Simulation summary

- gas-phase reaction SeHCl → SeH + Cl: PBE0-D3(BJ) d(Se-Cl) to the leaving ligand in the reactant 2.159 Å, Wiberg-Mayer bond order to the leaving group (total) 0.96, reciprocal of the compliance constant of the bond that breaks 267 N/m, total Bader charge of the departing ligand in the reactant complex -0.34 e, vertical electronic dissociation energy (unrelaxed fragments) 270 kJ/mol